Calculated properties

r2SCAN on r2SCAN+rVV10 geometries run on pristine palladium (111) substrate, O atom (bonded to Ru) of intact adsorbed RuO4, surface coverage 0.95 nm⁻² (remark: a charge-transfer final state, so the main line may lie higher) finished: O Bader charge (core-hole state, incl. hole charge) = -0.50 e, screening electrons gained by the adsorbate with the core hole (Bader count, which overstates charge transfer) = 0.95
DFT-r2SCAN run on cubic SrTiO3 (Pm-3m) with Mo on 6.25% of the Ti sites (1.0×10²¹ cm⁻³), periodic array of neutral dopants, at the undoped r2SCAN lattice, site symmetry m-3m, no spin-orbit coupling (remark: not checked against measurements; another form is close in energy, and other methods may prefer it; its carriers are neither clearly free nor bound; the conduction band edge is ill-defined) finished: doping-induced shift of the lowest sublevel of the split conduction band edge (majority spin) = -0.499 eV, spectral weight of the lowest CBM-derived majority-spin level = 49 %, energy shift upon doping of the second-lowest majority-spin level of the split conduction band minimum = 0.101 eV, spectral weight of the second-lowest CBM-derived level (majority spin) = 42 %, majority-spin doping-induced shift of the third-lowest split conduction band edge level = 0.799 eV, percentage spectral weight of the third-lowest split CBM level, majority-spin channel = 9 %
DFT-HSE06 run on rutile GeO2 (P42/mnm), Cd on Ge's site, charge 0, spin 1, about D2h symmetry, nucleus: Cd with 6 O at 2.04 to 2.06 Å, part of the defect and with the most spin finished: local spin population from Voronoi analysis = 0.321 electrons, s-projected spin magnetization within the atom's PAW sphere = -0.034 electrons, p-orbital spin population in the atom's PAW sphere = -0.042 electrons, d-projected spin magnetization within the atom's PAW sphere = 0.383 electrons, f-projected spin magnetization within the atom's PAW sphere = -0.001 electrons
HSE06 on r2SCAN geometries run on amorphous In-Ga-Zn oxide (In:Ga:Zn = 3:2:1), Zn atom (bonded to 5 O; 3.83 Å from the defect) at an O vacancy (charge +2; the missing O was bonded to 1 In, 2 Ga and 1 Zn; nearest metals Zn at 2.4 Å, Ga at 2.5 Å, In at 2.8 Å, Ga at 2.9 Å and Ga at 3.5 Å) (remark: such values missed their lab check; a learned potential made the glass) finished: QCC C_Q for Zn-67 = 12.9 MHz
optB86b-vdW on r2SCAN geometries run on Ti2CN (I41/amd), Au on C's site, an ordered alloy (remark: not checked against measurements) finished: solution energy of Au relative to bulk Au and diamond = 5.73 eV
r2SCAN+rVV10 run on otherwise hydrogen-terminated Si(110) surface, band of the Si-H stretch of SiH bonded to Ge and two Si (one mode per cell) at the reacting site after the step SiH3CH3(g) → SiH2CH3* + H* (at two bonded surface atoms (bare Ge and bare Ge)), 1.3 nm² surface cell (remark: the product may have lower forms) finished: harmonic vibrational wavenumber ν̃ = 2147 cm⁻¹, anharmonic wavenumber estimated from a Morse potential = 2067 cm⁻¹, ω_harm (D in place of H) = 1544 cm⁻¹
DFT-HSE06 run on hexagonal boron nitride, H-C pair (H_i–C_B), at the measured lattice, charge +1, spin 1/2, about C3v symmetry, nucleus: N with 1 C at 1.43 Å and 2 B at 1.47 Å, 2.03 Å from the atom with the most spin, mean of 3 alike (remark: this charge is never the stable one) finished: p-orbital spin population in the atom's PAW sphere = 0.111 electrons
DFT-PBEsol run on P_Ir substitutional defect at the coincidence-site interface of IrAl(110) and Ta-terminated WC-structured TaN(0001), area per solute 1.14 nm², supercell with 9:16 surface cells, rotation angle 5.9°, in-plane strains in TaN of -0.4% and -4.2% (remark: the same calculation in r2SCAN missed its lab check; an idealized interface, with no sites tried inside the TaN; the conductor would break within itself first) finished: Rice-Wang ΔW_sep per solute, solute retained on the cleaved IrAl surface (< 0 embrittling) = -0.17 eV